- SrScIr2Ga2 [P-3m1]: HSE (remark: without LO-TO splitting) ω_max(Γ) 268 cm^-1
- monoclinic CsNaI2O6 [Pm]: MACE-MPA-0+D3(BJ) (machine-learned potential) (remark: without LO-TO splitting) ω_max(Γ) 762 cm^-1
- cubic Cs2LiRhF6 [Fm-3m]: GGA-PBEsol (remark: without LO-TO splitting) ω_max(Γ) 487 cm^-1
- monoclinic Nb2Ru7 [C2/m]: PET-OMat-S (machine-learned potential) (remark: without LO-TO splitting) ω_max(Γ) 335 cm^-1
- tetragonal FePt3Cd2 [P4/mmm]: HSE (remark: without LO-TO splitting) ω_max(Γ) 242 cm^-1
- triclinic CdSnGePAs [P1]: GGA-PBEsol (remark: without LO-TO splitting) ω_max(Γ) 324 cm^-1
- rhombohedral HgCdSTe [R3m], +2% biaxial (0001) strain at constant perpendicular cell length: r²SCAN (remark: without LO-TO splitting) ω_max(Γ) 246 cm^-1
- triclinic C8H9NSe [P-1], at 0.5 GPa: rVV10 (remark: without LO-TO splitting) ω_max(Γ) 3106 cm^-1